Calculated properties

BrCa2H3 (P-3m1, trigonal) / DFT (r2SCAN) / d_NN(Ca–H): 2.26 Å / closest H–H contact distance: 2.47 Å / d_NN(Ca–Br): 3.12 Å
Cs2Pd3S6U (Fmmm, orthorhombic) / r2SCAN+rVV10 / d_NN(Pd–S): 2.35 Å / d_NN(U–S): 2.72 Å / d_NN(Cs–S): 3.39 Å